First-principles data

Crystal  System  Method  Remark  Axial ¹⁹³Ir hyperfine coupling b (A∥ = a + 2b) [MHz]
tetragonal SrTiO3  Ir_Ti, charge 0, spin 1/2, about C1 symmetry, nucleus: Ir with 6 O at 1.95 to 2.01 Å, part of the defect and with the most spin  r²SCAN on HSE06 geometries  transition-metal guests' couplings missed their lab check; some of the distortion may be the host's own; the orbital term is left out, and may be large; the isotropic part lacks core polarization; in a test radical the isotropic part was over 25% off the all-electron value  -18.1
β-Ga2O3  Ir_Ga, charge +1, spin 1/2, on the Ga site with 6 O at a mean 2.00 Å, about Cs symmetry, nucleus: Ir with 6 O at 1.95 to 2.04 Å, part of the defect and with the most spin  PBEsol on HSE06 geometries  transition-metal guests' couplings missed their lab check; the orbital term is left out, and may be large; the isotropic part lacks core polarization  -20.2